Simulation summary

Q: What does r2SCAN give for orthorhombic Pb2PtCaO6 (Cmmm, No. 65) (under 5 GPa pressure) (remark: without LO-TO splitting)?
A: The maximum zone-center phonon frequency (no LO-TO splitting) is 647 cm⁻¹.

Q: What does TM give for hexagonal AlHfZr6 (P-6m2, No. 187)?
A: The density of states N(E) averaged over approximately EF ± 0.2 eV is 0.792 states/eV per atom.

Q: What does r2SCAN give for monoclinic Pb6S3SeTe2 (C2/m, No. 12) (+3.6% shear deformation between [010] and [100])?
A: The E_strain is 5.892 meV per atom and the shear stress is 1.767 GPa.

Task: estimate the Tersoff (force field) result for wurtzite beryllium oxide (ε_biax = +1% in the (10-10) plane).
Answer: E_strain 2.351 meV per atom and avg. in-plane stress (+ = tension) 5.015 GPa

Task: estimate the PBEsol result for tetragonal AlAgZr2 (P4/mmm, No. 123) (+0.5% [110] uniaxial strain).
Answer: average Fermi velocity 3.644 10⁵ m/s, E_strain 0.106 meV per atom and uniaxial stress (tension positive) 0.521 GPa

Task: estimate the r2SCAN result for tetragonal Ga2Pd2Lu (I4/mmm, No. 139) (using the LuPd2Si2 cell parameters).
Answer: density of states N(E) averaged over approximately EF ± 0.2 eV 0.543 states/eV per atom, Drude plasma energy ħω_p averaged over directions 5.379 eV, ωp (basal plane) 5.137 eV, intraband plasma frequency ωp (E ∥ c) 5.833 eV, direction-averaged ρλ 10.69 10⁻¹⁶ Ω m² and in-plane ρλ product 9.986 10⁻¹⁶ Ω m²

Q: What does HISS+SOC give for antiperovskite SnSr3O (Pm-3m, No. 221)?
A: The V/N is 27 Å³/atom.

Q: What does HSE06 give for tetragonal ZrSi2Ge (I4/mmm, No. 139) (remark: doubtful: it includes the strain energy of another functional's geometry)?
A: The E_form is -0.1 eV/atom.

Q: What does OFR2 give for 2H-gold (ε = +1% along [11-20], all other strain components zero)?
A: The density of states N(E) averaged over approximately EF ± 0.2 eV is 0.294 states/eV per atom and the average Fermi velocity is 13.19 10⁵ m/s.

Q: What does r2SCAN give for Hf2VMo2 (R-3m)?
A: The a-axis lattice constant is 4.640 angstrom, the lattice constant c is 13.96 angstrom, the ρ_calc is 11.48 g/cc, the mean distance to the closest neighbouring atom is 2.712 angstrom, the smallest first-neighbour distance of vanadium is 2.869 angstrom and the largest V–ligand distance in the first coordination shell is 3.183 angstrom.

Task: estimate the r2SCAN result for RbAg2Cl3 (Immm).
Answer: E_form -1.2 eV/atom

Task: estimate the LDA result for tetragonal ordered In0.5Al0.5P (I-42d, No. 122) (+3% (001) biaxial strain, out-of-plane dimension fixed).
Answer: E_strain 20.82 meV per atom and avg. in-plane stress (+ = tension) 4.693 GPa

Task: estimate the PBEsol result for SnCO2Cl (C2/m).
Answer: V/N 17 Å³/atom

Task: estimate the PBEsol result for YScIn2N4 (I4/mmm).
Answer: E_form -0.8 eV/atom

Q: What does vdW-DF give for trigonal ScYCTe (P-3m1, No. 164)?
A: The V/N is 21 Å³/atom.

Task: estimate the r2SCAN result for La3RuZn2 (P4/mmm) (-2.4% biaxial strain in the (001) plane).
Answer: density of states N(E) averaged over approximately EF ± 0.2 eV 0.922 states/eV per atom, E_strain 6.281 meV per atom and avg. in-plane stress (+ = tension) -1.681 GPa

Q: What does HSE06 give for orthorhombic ordered Ba0.25Ca0.75Se (Cmmm, No. 65) (using the BaCa3S4 cell parameters)?
A: The theoretical Eg (direct) is 2.561 eV.

Q: What does HSE06 give for gamma''-Ni3Nb?
A: The theoretical energy gap is 0.0 eV.

Q: What does r2SCAN give for InGa3Al3P7 (R3m)?
A: The theoretical energy gap is 1.4 eV.

Q: What does PBEsol give for trigonal Zn2CdS3 (P3m1, No. 156) (+2.4% (11-20) biaxial strain, out-of-plane dimension fixed)?
A: The average electron effective mass is 0.14 m_0.

Task: estimate the MACE-MPA-0 (machine-learned potential) result for tetragonal PdLaGeN (P4/nmm, No. 129) (remark: without LO-TO splitting).
Answer: maximum zone-center phonon frequency (no LO-TO splitting) 522 cm⁻¹

Q: What does PET-OMat-S (machine-learned potential) give for trigonal Al7Ag2 (P-31m, No. 162)?
A: The V/N is 17 Å³/atom.

Q: What does PBEsol give for Fe3Al (Fm-3m) (+2% biaxial strain in the (001) plane)?
A: The density of states N(E) averaged over approximately EF ± 0.2 eV is 0.911 states/eV per atom, the average Fermi velocity is 2.462 10⁵ m/s, the near-EF spin polarization is -37.13 %, the largest atomic spin magnetic moment is 2.371 μB, the E_strain is 3.803 meV per atom and the avg. in-plane stress (+ = tension) is 2.955 GPa.
When unstrained Fe3Al (D03, Fm-3m) is measured, the ordered moment is 2.14 μB (for Fe, the other Fe site, not Fe1).

Q: What does HSE06 give for orthorhombic ordered Ga0.75Al0.25P0.5As0.5 (Pmm2, No. 25) (under 1 GPa pressure)?
A: The V/N is 21 Å³/atom.